- orthorhombic As4CaFe4Sr [Cmmm, orthorhombic]: LDA (remark: doubtful: it includes the strain energy of another functional's geometry) formation energy referenced to the I4/mmm phases of SrFe2As2 and CaFe2As2 11.08 meV atom⁻¹